Computed values

monoclinic AgPd₂F₆ (C2/m, no. 12) by r²SCAN -> θCW 7.2 K